Computed values

[DFT-PBEsol] Al3Ru2 (space group I4/mmm), atomic site-swapping disorder, long-range order parameter 0.00, where 1 is ordered and 0 random, begun with parallel moments (remark: the lattice partly rebuilt itself on relaxing; a cell changed shape, which a film might not allow; relaxed without spin): closest Ru···Ru contact = 2.52 Å, closest Ru···Al contact = 2.35 Å, closest Al···Al contact = 2.44 Å